Calculated properties

Task: estimate the PET-OMat-S (machine-learned potential) result for Ca2RhZnO6 (space group C2/m).
Answer: volume 11.9 Å³ per atom

Q: What does LDA give for Cl2CrF (space group Immm, #71) (remark: doubtful: it includes the strain energy of another functional's geometry)?
A: The formation energy is -1.71 eV per atom.